First-principles data

r2SCAN predicts that Li<sub>2</sub>TcI<sub>6</sub> (No. 12) has a magnetisation μ_0M computed with the r²SCAN functional of 0.00 T.

GW (G0W0@r²SCAN) gives RbCaCl<sub>3</sub> (No. 167) a computed band gap of 8.62 eV.